{"compound": "Au2Si3Bi", "space_group": "Cmcm", "system": "spin-unpolarized", "method": "r²SCAN", "ΔE_f [eV atom⁻¹]": 0.04}
{"compound": "BaYO(BO3)", "space_group": "Ama2", "method": "r²SCAN", "ΔE_f [eV atom⁻¹]": -3.32}
{"compound": "V2CrC2", "space_group": "I4/mmm", "method": "r²SCAN", "ΔE_f [eV atom⁻¹]": -0.44}
{"compound": "NiMnS2", "space_group": "R3m", "method": "r2SCAN+rVV10", "ΔE_f [eV atom⁻¹]": -0.69}
{"compound": "Y2BiO5", "space_group": "P21/c", "method": "r2SCAN+rVV10", "ΔE_f [eV atom⁻¹]": -2.92}
{"compound": "HfAlC", "space_group": "P3", "method": "r²SCAN", "ΔE_f [eV atom⁻¹]": -0.65}
{"compound": "In3C", "space_group": "Pm-3m", "method": "r²SCAN", "ΔE_f [eV atom⁻¹]": 1.13}
{"compound": "TiGaSn", "space_group": "I4/mmm", "method": "r²SCAN", "ΔE_f [eV atom⁻¹]": -0.24}